DFT results

With DFT-r2SCAN, we obtain for HgLi₃ (space group Fm3̄m) a mean Bader basin volume (Li) of 4.0 Å³ and a mean Bader basin volume (Hg) of 56.8 Å³.